- GaN–Ti0.9Ta0.1O2.05 interface: DFT (r2SCAN) (remark: a learned potential made the glass) dielectric layer mass density 3.659 g/cm^3, electronic dielectric constant of the gate insulator 4.403